HSE06 gives BiLuO4 (100) (space group P2_1/c, #14) (7.6 Å film) an ionization potential (IP) of 6.68 eV.
mBEEF predicts that the (100) surface of Sr4SbTe2Cl (space group I4/mmm) (16.3 Å film) has an ionization potential (IP) of 3.90 eV.
PBEsol predicts that HgAsP (11-20) (space group P3m1, #156) (7.0 Å film) has an ionization potential (IP) of 4.71 eV.
TASK gives Ce2N2Se (10-11) (space group P-3m1, #164) (15.1 Å film) an ionization potential (IP) of 2.35 eV.
r²SCAN predicts that a two-dimensional crystal of ScBiTe3 (space group R3m, #160) (1 layer) (remark: doubtful) has an ionization potential (IP) of 5.43 eV.
OFR2 gives the (110) facet of ZnV2O6 (zinc metavanadate) (space group Amm2, #38) (3.7 Å film) an ionization potential (IP) of 7.38 eV.
r2SCAN+D3(BJ) predicts that a two-dimensional crystal of Ga2TeS (space group P-3m1, #164) (2 layers) has an ionization potential (IP) of 5.53 eV.
r²SCAN predicts that SnInI3 (110) (space group C2/m, #12) (12.9 Å film) has an ionization potential (IP) of 5.63 eV.
r2SCAN+rVV10 gives the (001) surface of KCN (space group Pmmn) (15.8 Å film) an ionization potential (IP) of 6.69 eV.
HSE06 gives In3BAs2Sb2 (010) (space group Cm, #8) (10.5 Å film) an ionization potential (IP) of 5.06 eV.
r2SCAN+SOC predicts that Zn2MgSrGe2 (11-20) (space group P-3m1, #164) (8.6 Å film) has an ionization potential (IP) of 3.33 eV.
SCAN+rVV10 predicts that a two-dimensional crystal of γ-indium monoselenide (2 layers) has an ionization potential (IP) of 5.88 eV.
r2SCAN+SOC predicts that SnBa5S6 (010) (space group C2/m, #12) (19.9 Å film) has an ionization potential (IP) of 3.13 eV.
SG4 gives OsRuTe4 (110) (space group P2/m, #10) (12.8 Å film) an ionization potential (IP) of 4.46 eV.
HSE06 gives F_{Cl} in a sheet of CdClI (1 in 12) (remark: doubtful) an ionization potential (IP) of 7.08 eV.
LDA predicts that the (100) surface of MgZn2SSe2 (space group I-4m2) (6.0 Å film) has an ionization potential (IP) of 6.02 eV.
r²SCAN predicts that Bi2SeO6 (110) (space group Ccce, #68) (5.3 Å film) has an ionization potential (IP) of 6.58 eV.
r2SCAN+SOC predicts that HgLiKF6 (11-20) (space group P312, #149) (5.4 Å film) has an ionization potential (IP) of 8.08 eV.
r²SCAN gives a sheet of Zr2TiSe6 (space group P-31m) (1 layer) an ionization potential (IP) of 5.73 eV.
HISS predicts that the (110) facet of SrGeF6 (strontium hexafluorogermanate) (space group Fm-3m, #225) (14.9 Å film) has an ionization potential (IP) of 10.45 eV.
HSE06 predicts that the (11-20) surface of Ti3Pt2NiSi3 (space group P3m1) (4.1 Å film) has an ionization potential (IP) of 4.12 eV.
r2SCAN+D3(BJ) predicts that GaInAs2 (010) (space group Pmc2_1, #26) (14.4 Å film) has an ionization potential (IP) of 4.93 eV.
HSE06 predicts that Sc2S2Se (100) (space group Immm, #71) (11.1 Å film) has an ionization potential (IP) of 5.68 eV.
r2SCAN+D3(BJ) gives a two-dimensional crystal of Pt2SnTiSe8 (space group Cm, #8) (1 layer) an ionization potential (IP) of 5.58 eV.